Computed values

1. NbWSSe₃ (space group P3m1), Mo replacing W, 1/4 substitution: PBE+D3(BJ) substitution energy -0.38 eV
2. ScGe2SbSe5, Sn substituting for Sb in a sheet, 1 in 4: GGA-PBEsol (remark: doubtful: it includes the strain energy of another functional's geometry) substitution energy -0.19 eV
3. Bi₃SbSe₃Te₃ (space group P1), Ti replacing Bi (site 1 of 3), 1/9 substitution: LDA (remark: doubtful: it includes the strain energy of another functional's geometry) substitution energy -0.94 eV
4. Na2HPO4 (space group P21), Cl substituting for O (site 4 of 4), 1 in 16: r²SCAN (remark: doubtful) substitution energy 4.16 eV